Calculated properties

Within vdW-DF2, Cd$_4$SSe$_3$ (space group P$\bar{4}$3m) is found to have a mixing enthalpy with respect to F$\bar{4}$3m CdS and F$\bar{4}$3m CdSe of 4.690 meV per atom.